Computed values

reaction Zr(N(CH3)2)3Cp(g) + 2 SiCl4(g) + 5 H2(g) → ZrSi2(s) + 3 CH3NCH2(g) + 5/2 C2H4(g) + 8 HCl(g) by optB88-vdW//rev-vdW-DF2 (remark: this method missed its lab check, putting depositions too far uphill) => E_elec(products) − E_elec(reactants) 10.51 eV, Gibbs reaction energy at 200 °C, all gases at 1 bar each 5.93 eV, Gibbs reaction energy at 300 °C, all gases at 1 bar each 5.01 eV, Gibbs reaction energy at 400 °C, all gases at 1 bar each 4.10 eV
third intermediate in the aqueous cleavage of the Ge-O bond of GeF3-OSi(OH)3 (a cluster model of a silicate of Ge) by H2O2 (keeping its O-O bond), 3 further explicit waters, etchant at 1 mol/L, associative path; at this point: adduct by B3LYP-D4/C-PCM => Ge(central)–O(leaving) bond length 2.053 Å